{"formula": "Y2BiO2", "sg": "I4/mmm", "case": "r2SCAN structure", "xc": "GGA-PBEsol", "resistivity–mean free path product for transport along a, constant-λ approximation [×10⁻¹⁶ Ω m²]": 17.8, "ρλ along the c axis at constant λ [×10⁻¹⁶ Ω m²]": 6500, "ρλ product (constant mean free path, from the direction-averaged conductivity) [×10⁻¹⁶ Ω m²]": 26.6}